Calculated properties

* Ba<sub>2</sub>TeI<sub>2</sub> (R-3m): optB88-vdW elastic tensor component C<sub>13</sub> 10.54 GPa, elastic tensor component C<sub>33</sub> 17.77 GPa, elastic tensor component C<sub>44</sub> 7.23 GPa, ν (Hill average) 0.292
* InGaB<sub>2</sub>N<sub>4</sub> (I-42m), +0.8% [001] uniaxial strain: PET-OMat-S (machine-learned potential) E<sub>strained</sub> − E<sub>unstrained</sub> 0.571 meV per atom, applied uniaxial stress (σ > 0 for tension) 2.556 GPa